{"compound": "substitutional Ta on the Mo site in freestanding 2H-MoSe2 monolayer", "method": "dielectric-dependent range-separated hybrid r2SCAN", "remark": "a charge is only barely stable", "stable charge state at midgap Fermi level [e]": -1, "maximum stable charge state [e]": 1, "q_min (stable charge states) [e]": -1}
{"compound": "two CsCl-type RhAl(110) electrodes joined by 8 N atoms per nm²", "system": "bottom layer named first, in-plane close-packed directions parallel", "method": "LAK + Landauer transport", "remark": "the same calculation in r2SCAN missed its lab check on sharp joins of pure metals; an idealized interface", "RA product [fΩ m²]": 3.71, "mean electron reflection probability [%]": 60.0, "Landauer conductance per unit cross-sectional area [×10¹⁵ S/m²]": 0.1614}
{"compound": "Hf0.5Zr0.5O2 in the polar orthorhombic Pca2_1 phase", "system": "(101)-oriented film, ε = -2% (biaxial), one Hf16Zr16O64 special quasirandom structure, monodomain, x1 along the long cell axis, x3 along P referenced to fluorite", "method": "r²SCAN", "remark": "not checked against measurements", "33 component of the piezoelectric stress tensor e [C/m²]": -1.65, "31 component of the piezoelectric stress tensor e [C/m²]": -1.71, "32 component of the piezoelectric stress tensor e [C/m²]": -2.00, "15 component of the piezoelectric stress tensor e [C/m²]": -0.29, "24 component of the piezoelectric stress tensor e [C/m²]": 0.66}
{"compound": "NH2/NH-terminated amorphous Si3N4 (4.3 NH2/nm², 4.3 NH/nm²)", "system": "reaction N-H* + HfCl4 → N-HfCl3* + HCl at a full inhibitor layer of CF3COOH (bound by CF3COOH + NH2* → C2O2F3* + NH3; 3.4 per nm²), less one molecule per cell,, lateral cell area: 1.16 nm²", "method": "rev-vdW-DF2//r2SCAN+rVV10", "remark": "not checked against measurements; its edge-sharing tetrahedra may be unusually reactive; one patch of a glass that a learned potential made; the slab has a lower form", "transition-state energy relative to the separated reactants [eV]": 0.14, "ΔE‡ (from the adsorbed state) [eV]": 0.92, "ΔE‡ shift of the TS level by the inhibitor (inhibited − uninhibited, best site on each) [eV]": 1.21, "ΔE, separated reactants → adsorbed products [eV]": -0.06, "reaction energy from the separated reactants to the separated products [eV]": 0.23}